First-principles data

[r2SCAN+rVV10 with HSE06 band edges] film of CuAl(10-1) (C2/m) on Y2SiO5(11-1) (C2/c) (remark: this method failed a lab check: a barrier's change between two metals on one substrate): n-type SBH = 1.49 eV, p-type SBH = 5.07 eV
[r2SCAN+rVV10 with HSE06 band edges] Rh(001) on ZnF2(110) (rutile structure): n-type SBH = 2.18 eV
[r2SCAN+rVV10 with HSE06 band edges] Sn(100) contact to 1L WSi2N4 (remark: this method failed a lab check: a barrier's change between two contacts, against spectra): n-type SBH = 1.107 eV, p-type SBH = 1.587 eV
[r2SCAN with HSE06 band edges] AlGaN2(0001) with a Zr2Pd overlayer (remark: this method failed its lab check): n-type SBH = 1.31 eV, p-type SBH = 2.87 eV
[r2SCAN+rVV10 with HSE06 band edges] film of Pt(100) (Fm-3m) on MgMoO4(110) (C2/m) (remark: this method failed a lab check: a barrier's change between two metals on one substrate): n-type SBH = 1.65 eV, p-type SBH = 3.46 eV
[r2SCAN with HSE06 band edges] AlN(0001) with a Hf5Sn3 overlayer (remark: this method failed its lab check): n-type SBH = 2.33 eV, p-type SBH = 3.28 eV
[r2SCAN+rVV10 with HSE06 band edges] film of AuSn(0001) (P6_3/mmc) on RbO(011) (Immm) (remark: this method failed a lab check: a barrier's change between two metals on one substrate): n-type SBH = 2.62 eV, p-type SBH = 0.88 eV
[r2SCAN with HSE06 band edges] InGaP2(001) with a Zr overlayer (remark: this method failed a lab check: a barrier's change between two contacts on one III–V crystal; this method failed a lab check: a barrier's change between two nitrides or other such compounds on Si or Ge): n-type SBH = 0.56 eV, p-type SBH = 1.18 eV
[r2SCAN+rVV10 with HSE06 band edges] film of YbIn(110) (Pm-3m) on InSb(110) (F-43m) (remark: this method failed a lab check: a barrier's change between two metals on one substrate): n-type SBH = -0.28 eV, p-type SBH = 0.36 eV
[r2SCAN+rVV10 with HSE06 band edges] P-3m1 PtSe2(0001) on Pna21 CdP2(100) (remark: this method failed a lab check: a barrier's change between two metals on one substrate): n-type SBH = 1.67 eV, p-type SBH = 0.44 eV
[r2SCAN+rVV10 with HSE06 band edges] film of TaN(10-10) (P-6m2) on CuNbO3(110) (C2/m) (remark: this method failed a lab check: a barrier's change between two metals on one substrate): n-type SBH = 1.12 eV, p-type SBH = 1.12 eV
[r2SCAN with HSE06 band edges] ZnO(10-10) with a VSb2 overlayer (remark: this method failed its lab check): n-type SBH = -0.04 eV, p-type SBH = 2.54 eV
[r2SCAN with HSE06 band edges] SiGe(001) with a Ga overlayer: n-type SBH = 0.87 eV, p-type SBH = 0.17 eV
[r2SCAN with hybrid band edges] amorphous Sn0.9Al0.1O1.95 on GaN (remark: a learned potential made the glass; this method failed a lab check: barrier for electrons): conduction-band offset ΔEc (barrier for electrons) = -0.88 eV
[r2SCAN+rVV10 with HSE06 band edges] film of Hf2S(10-10) (P6_3/mmc) on SrGd2O4(100) (Pnma) (remark: this method failed a lab check: a barrier's change between two metals on one substrate; 4f levels left out): n-type SBH = 1.38 eV, p-type SBH = 3.71 eV
[r2SCAN with HSE06 band edges] Si(111) with a TaPd2 overlayer (remark: this method failed its lab check): n-type SBH = 0.60 eV, p-type SBH = 0.52 eV